* non-crystalline S45Te28Ge27: r2SCAN with HSE06's shift (remark: a learned potential made the glass) refractive index at 1550 nm 2.611
* non-crystalline Se50Ge35Te15: r2SCAN with HSE06's shift (remark: a learned potential made the glass) refractive index at 1550 nm 3.020
* non-crystalline As30Se70: r2SCAN with HSE06's shift (remark: a learned potential made the glass) refractive index at 1550 nm 2.810
* non-crystalline Se41Ge27Te20S12: r2SCAN with HSE06's shift (remark: a learned potential made the glass) refractive index at 1550 nm 2.693
* non-crystalline Ge50S30Si11Sb9: r2SCAN with HSE06's shift (remark: a learned potential made the glass) refractive index at 1550 nm 3.917
* non-crystalline Te33Se27Ge25Ga15: r2SCAN with HSE06's shift (remark: a learned potential made the glass) refractive index at 1550 nm 3.650
* non-crystalline S48Ge40Se12: r2SCAN with HSE06's shift (remark: a learned potential made the glass) refractive index at 1550 nm 2.508
* non-crystalline Ge42Se32Ga26: r2SCAN with HSE06's shift (remark: a learned potential made the glass) refractive index at 1550 nm 3.939
* non-crystalline Te50S38Si12: r2SCAN with HSE06's shift (remark: a learned potential made the glass) refractive index at 1550 nm 3.665
* non-crystalline Ge35Te27Sb20S18: r2SCAN with HSE06's shift (remark: a learned potential made the glass) refractive index at 1550 nm 4.618
* non-crystalline Te42Sb26Si18Se14: r2SCAN with HSE06's shift (remark: a learned potential made the glass) refractive index at 1550 nm 3.518
* non-crystalline S50Te26Ge24: r2SCAN with HSE06's shift (remark: a learned potential made the glass) refractive index at 1550 nm 2.505
* non-crystalline Se61Sb32Ge7: r2SCAN with HSE06's shift (remark: a learned potential made the glass) refractive index at 1550 nm 3.093
* non-crystalline Ge46Te30Sb19As5: r2SCAN with HSE06's shift (remark: a learned potential made the glass) refractive index at 1550 nm 4.995
* non-crystalline Se53Te37As10: r2SCAN with HSE06's shift (remark: a learned potential made the glass) refractive index at 1550 nm 3.906
* non-crystalline Se29Te29Ge27Sb15: r2SCAN with HSE06's shift (remark: a learned potential made the glass) refractive index at 1550 nm 3.770